formula	case	method	remark	lattice thermal conductivity κ_L at room temperature for a boundary mean free path of 20 nm [W/m-K]	lattice thermal conductivity κ_L at room temperature for a boundary mean free path of 100 nm [W/m-K]	lattice thermal conductivity κ_L at room temperature for a boundary mean free path of 1000 nm [W/m-K]
4H-silicon carbide	point defect F(C), 4H, C(h) site, q = -1, F off-center, no phonon–carrier scattering, defect density 1e20 cm⁻³, orientational average	HSE06 (partly with r2SCAN force constants) + T-matrix and Boltzmann transport	the same calculation in r2SCAN missed its lab check on dopants that give free carriers; the defect's scattering is probably a little low; from a small supercell, whose images affect the defect strongly	23.3	45.0	75.5